Computed values

At the TASK level, GdFeO3-type AlErO3 (remark: 4f levels left out) shows a calculated excess of the least direct gap over the band gap in TASK of 0.07 eV. At the TASK level, CdS4Y2 thiospinel shows a calculated excess of the least direct gap over the band gap in TASK of 0.00 eV. According to TASK, BaF5Mn (P212121) has a calculated excess of the least direct gap over the band gap in TASK of 0.01 eV. At the TASK level, Hf3GeO8 (I-42m) shows a calculated excess of the least direct gap over the band gap in TASK of 0.12 eV. According to TASK, CdGeO3 (C2/c) has a calculated excess of the least direct gap over the band gap in TASK of 0.13 eV. According to TASK, scheelite CaO4W has a calculated excess of the least direct gap over the band gap in TASK of 0.00 eV. At the TASK level, LiScBr4 (P2/m) shows a calculated excess of the least direct gap over the band gap in TASK of 0.02 eV. According to TASK, wurtzite-stannite Cu2S4SiZn has a calculated excess of the least direct gap over the band gap in TASK of 0.00 eV. According to TASK, tetragonal BaTiO3 (P4mm) has a calculated excess of the least direct gap over the band gap in TASK of 0.48 eV. According to TASK, MgInGaTe4 (I-4) has a calculated excess of the least direct gap over the band gap in TASK of 0.21 eV. At the TASK level, CuNa3O2 (P42/mnm) shows a calculated excess of the least direct gap over the band gap in TASK of 0.00 eV. According to TASK, BaSr2RhO5 (Immm) has a calculated excess of the least direct gap over the band gap in TASK of 0.00 eV.